crystal & case & functional & remark & result \\
\hline
gas-phase dissociative ionization e⁻ + InH2(NEt2) → InH(NEt2) + H⁺ + 2 e⁻ & - & PBE0-D3(BJ)//ωB97X-D3(BJ) & not checked against measurements & reaction threshold energy from thermochemistry at 0 K 16.53 eV \\
amorphous Al2O3 with 7.2 OH per nm² & reaction WOCl4 → WOCl3* + Cl* (with one of the surface's O pulled off it and onto the W in the product's settled form), 1.11 nm² cell, gas at 10 Pa & transition-state theory on optB88-vdW//r2SCAN+rVV10 & r2SCAN+rVV10 missed its lab check on sticking probabilities; a higher saddle may lie on the way; includes a surface proton's move; one patch of a glass that a learned potential made; other bonds change too; the product can fall back, so it assumes a further step that takes 1 s; the slab has a lower form; with estimated vibrations & lg(r_net / s⁻¹) per site, competing pathways excluded, T = 150 °C 3.9; lg(r_net / s⁻¹) per site, competing pathways excluded, T = 250 °C 3.6; lg(r_net / s⁻¹) per site, competing pathways excluded, T = 350 °C 1.5; lg(r_net / s⁻¹) per site, competing pathways excluded, T = 450 °C -0.8 \\
gas-phase reaction PMe2Et → PMe2 + Et & - & a collision-limit estimate on ωB97M(2)//PBE0-D3(BJ) & not checked against measurements & upper bound on log10(k∞/s⁻¹) at 200 °C -13.9; upper bound on log10(k∞/s⁻¹) at 300 °C -8.0; upper bound on log10(k∞/s⁻¹) at 400 °C -3.9 \\
aqueous [LaF4(OH)(H2O)]²⁻ & octahedral, singlet & ωB97M-V/SMD//B3LYP-D4 with 12 explicit outer waters & - & net IAO charge on the outer-sphere waters -0.55 e \\